Calculated properties

## 3C-SiC in F-43m, vanadium (V, which isn't a vacancy) on Si's site, 3C polytype, charge -1, spin 1, about Td symmetry, nucleus: Si with 4 C at 1.85 to 1.90 Å, 3.09 Å from the atom with the most spin, mean of 12 alike
PBEsol on HSE06 geometries results
remark: not a gapped ground state in this method; the isotropic part lacks core polarization
Fermi-contact hyperfine coupling a for silicon-29: -9.99 MHz
axial component b of the ²⁹Si hyperfine tensor (A∥ = a + 2b): -0.42 MHz

## diamond cubic Si in Fd-3m, Au on Si's site next to Ge on Si's site, charge 0, spin 3/2, about C3v symmetry, nucleus: Si with 4 Si at 2.35 to 2.36 Å, 6.02 Å from the atom with the most spin, mean of 3 alike
r2SCAN on HSE06 geometries results
remark: the ground state is unsure; the isotropic part lacks core polarization
Fermi-contact hyperfine coupling a for silicon-29: -8.09 MHz
axial component b of the ²⁹Si hyperfine tensor (A∥ = a + 2b): -1.49 MHz